monoclinic HfO₂ (P2₁/c, #14), complex of a tungsten dopant on a hafnium site and an yttrium dopant on a hafnium site, charge -1, spin 1, about C1 symmetry, nucleus: W with 7 O at 1.99 to 2.19 Å, part of the defect and with the most spin; DD-PBE0 on HSE06 geometries (remark: transition-metal guests' couplings missed their lab check; the orbital term is left out, and may be large; the isotropic part lacks core polarization); axial ¹⁸³W hyperfine coupling b (A∥ = a + 2b) 10.1 MHz